{"formula": "Sr3CaSb2O9", "sg": "P2_1/c, monoclinic", "xc": "DFT-r2SCAN", "nearest-neighbour Sb–O distance [Å]": 1.93, "nearest-neighbour Ca–O distance [Å]": 2.25, "nearest-neighbour Sr–O distance [Å]": 2.48}